With LDA (VWN), we obtain for beta-NiAs2 an electronic DOS in a window of about ±0.2 eV centered on the Fermi energy of 0.410 states/eV per atom.
Calculations on B4 Fe1 (Pnnm) (at 2.5 gigapascals) with r²SCAN yield an electronic DOS in a window of about ±0.2 eV centered on the Fermi energy of 0.304 states/eV per atom.
Calculations on As1 Fe1 Re1 (P-62m) with GGA-PBEsol yield an electronic DOS in a window of about ±0.2 eV centered on the Fermi energy of 0.724 states/eV per atom, an electron spin polarization in an energy window around EF of 22.57 % and a maximum local spin moment of 0.341 μB.
With GGA-PBEsol, we obtain for C2 Nb1 Si1 (P3m1) an electronic DOS in a window of about ±0.2 eV centered on the Fermi energy of 0.242 states/eV per atom.
Calculations on ordered Hf0.25Ti0.75Si (Pm) ((001) in-plane biaxial strain of -3%) with GGA-PBE yield an electronic DOS in a window of about ±0.2 eV centered on the Fermi energy of 0.316 states/eV per atom, a strain-induced change in total energy of 25.17 meV atom⁻¹ and a mean biaxial stress (tension positive) of -8.807 GPa.
Calculations on Ag1 Au3 Pd2 (C2/m) with GGA-PBEsol yield an electronic DOS in a window of about ±0.2 eV centered on the Fermi energy of 0.341 states/eV per atom.
Calculations on Ag1 Cu5 Sb2 (Amm2) ((001) in-plane biaxial strain of +1%) with GGA-PBE yield an electronic DOS in a window of about ±0.2 eV centered on the Fermi energy of 0.256 states/eV per atom, a strain-induced change in total energy of 0.793 meV atom⁻¹ and a mean biaxial stress (tension positive) of 0.785 GPa.
Calculations on Cr1 Mo1 N2 (Pmm2) with GGA-PBEsol yield an electronic DOS in a window of about ±0.2 eV centered on the Fermi energy of 0.644 states/eV per atom and an avg. Fermi velocity vF of 3.424 10⁵ m/s.
Calculations on B4 Cr1 (Immm) with WC yield an electronic DOS in a window of about ±0.2 eV centered on the Fermi energy of 0.106 states/eV per atom.
With GGA-PBE, we obtain for La1 Ni2 Pb1 S6 (Fm-3m) an electronic DOS in a window of about ±0.2 eV centered on the Fermi energy of 0.695 states/eV per atom, a Hill shear modulus of 13.12 GPa, a polycrystalline Young's modulus (Hill) of 37.49 GPa, an elastic modulus C11 of 110.6 GPa, an elastic modulus C12 of 76.02 GPa and an elastic modulus C44 of 10.90 GPa.
Calculations on C2 Hf1 Mo1 (P4/mmm) with PW91 yield an electronic DOS in a window of about ±0.2 eV centered on the Fermi energy of 0.398 states/eV per atom and an avg. Fermi velocity vF of 6.631 10⁵ m/s.
With GGA-PBEsol, we obtain for Pb2 Si3 (C2/m) an electronic DOS in a window of about ±0.2 eV centered on the Fermi energy of 0.096 states/eV per atom.